{"compound": "gas-phase oxidative addition CuCp + H2O → CuHCp(OH)", "method": "ωB97X-D3(BJ)", "reaction entropy at 298 K and 1 bar [J/(mol K)]": -128.1, "zero-point contribution to the reaction enthalpy [kJ/mol]": -0.1}
{"compound": "protolytic cleavage of a ligand from MoBr4 by (CH3)3CNH2 yielding Mo((CH3)3CNH)Br3 and HBr in the gas phase", "method": "ωB97X-D3(BJ)", "reaction entropy at 298 K and 1 bar [J/(mol K)]": -8.7, "zero-point contribution to the reaction enthalpy [kJ/mol]": -13.4}
{"compound": "the gas-phase protolysis ZrCl4 + HN(CH3)2 → Zr(N(CH3)2)Cl3 + HCl", "method": "ωB97X-D3(BJ)", "reaction entropy at 298 K and 1 bar [J/(mol K)]": -4.2, "zero-point contribution to the reaction enthalpy [kJ/mol]": -13.6}
{"compound": "W(OH)3Cl2 + H2O → W(OH)4Cl + HCl (gas-phase protonolysis)", "method": "ωB97X-D3(BJ)", "reaction entropy at 298 K and 1 bar [J/(mol K)]": -9.3, "zero-point contribution to the reaction enthalpy [kJ/mol]": -4.4}
{"compound": "WCl2F3 + HF → WClF4 + HCl (gas-phase protonolysis)", "method": "ωB97X-D3(BJ)", "reaction entropy at 298 K and 1 bar [J/(mol K)]": -1.3, "zero-point contribution to the reaction enthalpy [kJ/mol]": -4.5}
{"compound": "the gas-phase reaction Al(CH3CH(CH3)O)(CH3)2 + SiF(OSiH3)3 → Al(CH3CH(CH3)O)(CH3)F + Si(CH3)(OSiH3)3", "system": "second reactant: a molecular model of a fluoride; surface modeled: silica", "method": "ωB97X-D3(BJ)", "reaction entropy at 298 K and 1 bar [J/(mol K)]": -26.8, "zero-point contribution to the reaction enthalpy [kJ/mol]": 4.2}
{"compound": "gas-phase protolysis Hf(N(CH3)2)3Cp + N2H4 → Hf(N(CH3)2)3(NH2NH) + CpH", "method": "ωB97X-D3(BJ)", "reaction entropy at 298 K and 1 bar [J/(mol K)]": 29.1, "zero-point contribution to the reaction enthalpy [kJ/mol]": -7.4}
{"compound": "Ta(CH3O)5 + HI → Ta(CH3O)4I + CH3OH (gas-phase protonolysis)", "method": "ωB97X-D3(BJ)", "reaction entropy at 298 K and 1 bar [J/(mol K)]": 7.1, "zero-point contribution to the reaction enthalpy [kJ/mol]": 14.1}
{"compound": "protolytic ligand exchange Rh(Me-amd)(CO)2 + HBr → RhBr(CO)2 + HMe-amd in the gas phase", "system": "HMe-amd: N,N'-dimethylacetamidine, Me-amd: N,N'-dimethylacetamidinate", "method": "ωB97X-D3(BJ)", "reaction entropy at 298 K and 1 bar [J/(mol K)]": 48.4, "zero-point contribution to the reaction enthalpy [kJ/mol]": 12.6}
{"compound": "the gas-phase protolysis MoCl5 + HBr → MoBrCl4 + HCl", "method": "ωB97X-D3(BJ)", "reaction entropy at 298 K and 1 bar [J/(mol K)]": 4.7, "zero-point contribution to the reaction enthalpy [kJ/mol]": 0.6}
{"compound": "the gas-phase abstraction Sb(N(CH3)2)3 + OH → Sb(CH3NCH2)(N(CH3)2)2 + H2O", "method": "ωB97X-D3(BJ)", "reaction entropy at 298 K and 1 bar [J/(mol K)]": 20.1, "zero-point contribution to the reaction enthalpy [kJ/mol]": -3.2}
{"compound": "gas-phase abstraction MoH2(EtCp)2 + CH3 → MoH(EtCp)2 + CH4", "method": "ωB97X-D3(BJ)", "reaction entropy at 298 K and 1 bar [J/(mol K)]": -6.6, "zero-point contribution to the reaction enthalpy [kJ/mol]": 14.5}